We ran RPBE + transition-state theory with r2SCAN vibrations on the Al vacancy on Al-terminated L10 TiAl(001) (ideal cut, lowest-energy termination) (remark: the same calculation in r2SCAN missed its lab check on pure metals' adatoms) and found that its log10 of the defect's own diffusion coefficient in cm²/s at 300 °C is -6.5, its log10 of the surface mass-transport diffusivity δD in cm³/s at 100 °C (stoichiometric crystal) is -26.1, its log10 of the surface mass-transport diffusivity δD in cm³/s at 300 °C (stoichiometric crystal) is -19.8 and its log10 of the surface mass-transport diffusivity δD in cm³/s at 400 °C (stoichiometric crystal) is -18.1.

When [RuOF$_{4}$(HF)](aq) (distorted octahedral, triplet) is calculated with ωB97M-V/SMD//B3LYP-D4 with no outer waters, the HOMO energy is -12.017 eV, the LUMO energy (may be a diffuse state) is -3.882 eV, the continuum solvation energy is -36.1 kJ/mol and the dipole moment is 2.57 D.

When the two-HF pathway for Zr–O cleavage in the Zr(OH)$_{3}$-OZr(OH)$_{3}$ model of ZrO$_{2}$ in aqueous solution (3 further explicit waters, etchant at 1 mol/L, its parts already together, a path on which the metal first binds the new group) is calculated with ωB97M-V/SMD//B3LYP-D4 (remark: this method missed its lab check; includes the metal's uptake of water; the metal may hold too few waters; forms with a further bridge, which can be much lower, were left out), the Gibbs energy of the reactant complex relative to the separated reactants (25 °C) is -74.5 kJ/mol, the Gibbs energy of the first transition state relative to the separated reactants (Zr-F forms and H transfer, 25 °C) is -60.5 kJ/mol, the Gibbs energy of the first intermediate relative to the separated reactants (with the bond whole and a new group other than water on the metal, 25 °C) is -139.4 kJ/mol, the Gibbs energy of the second transition state relative to the separated reactants (Zr-F forms and 2 H transfers, 25 °C) is -101.8 kJ/mol, the Gibbs energy of the second intermediate relative to the separated reactants (with the bond whole and a new group other than water on the metal, 25 °C) is -184.7 kJ/mol and the Gibbs energy of the third transition state relative to the separated reactants (2 H transfers, 25 °C) is -128.3 kJ/mol.

When a near-interface O vacancy with H incorporated in an amorphous Al$_{2}$O$_{3}$/bixbyite In$_{2}$O$_{3}$(001) stack (0.0 Å into the bixbyite In2O3 from interface 1) is calculated with HISS (remark: one site in one model; the passivant doesn't stay bonded at the defect; a nearby site is lower; a lower state of another sort isn't counted; not checked against measurements), the binding energy (positive if bound) relative to a free H atom (Fermi level at the VBM of bixbyite In2O3) is 5.47 eV and the binding energy (positive if bound) relative to a free H atom (Fermi level at mid-gap of bixbyite In2O3) is 3.70 eV.

We ran RPBE//rev-vdW-DF2 on the reaction CCHCHCHC* + O* → CCHCCHC* + OH* on Co(0001) (remark: not checked against measurements) and found that its reaction energy (each species adsorbed separately) is 1.25 eV.

When NH$_{2}$ adsorbed on the bare (100) facet of Cu (coverage 0.99 per nm², intact) is calculated with RPBE, the shortest bond from adsorbate N to surface Cu is 1.98 Å.

When one Kr atom in OH-containing amorphous SiO$_{2}$ (OH/Si molar ratio 1/6, cell composition Si$_{36}$O$_{75}$H$_{6}$) (at one cell's bottleneck, in a ring of 12 Si and 12 O atoms, centred 2.28 Å from the nearest atom of the undisturbed glass, closest contact Kr to O 2.83 Å) is calculated with r2SCAN+rVV10 (remark: not checked against measurements; the glass is a bond-switching model), the barrier to permeation (highest point of the easiest path through the glass, relative to the free gas) is 0.63 eV, the barrier to diffusion (highest point of the easiest path through the glass, relative to the lowest site) is 1.00 eV and the zero-point correction to the barrier to permeation is 0.02 eV.

We ran rev-vdW-DF2 on vanadium on Mo's site beside a vacancy of Te in free-standing monolayer 2H-MoTe2 (remark: not checked against measurements) and found that its binding energy (positive if they attract) (between neutral defects) is -0.29 eV.

When F on O's site in amorphous In-Ga-Zn oxide (In:Ga:Zn = 5:1:6) is calculated with DD-PBE0 (remark: a learned potential made the glass; not checked against measurements), the standard deviation over sites of the reaction energy of filling the O vacancy (from ½F2, charge 0 when empty and +1 when filled, Fermi level at the conduction band minimum) is 0.49 eV.

When the gas-phase dissociative electron attachment e⁻ + SnHEt → SnH⁻ + C2H5 is calculated with r2SCAN-D4//ωB97X-D3(BJ) (remark: not checked against measurements), the thermochemical threshold energy at 0 K is 0.57 eV.

When Pt_5 cluster on the clean m-HfO$_{2}$($\bar{1}$11) surface (lowest form found, unreacted with the surface) is calculated with GGA-PBEsol (remark: the same calculation in r2SCAN+rVV10 missed its lab check; the program warned about an electronic state), the binding energy per atom against free atoms (positive if bound) is 4.73 eV.

When the V$_\text{O}$-V$_\text{O}$ associate in monoclinic Ga$_{2}$O$_{3}$ (on the O site with 3 Ga neighbours at a mean 1.87 Å and the O site with 3 Ga neighbours at a mean 1.87 Å, net spin 1 μB at charge +1 and 0 μB at charge 0, in a metastable form at charge +1) is calculated with HISS (remark: one charge is never the lowest (negative U); such values missed their lab check), the vertical emission energy if radiative (electron capture at charge +1) is 1.20 eV and the vertical photoionization energy (electron release from charge 0) is 4.18 eV.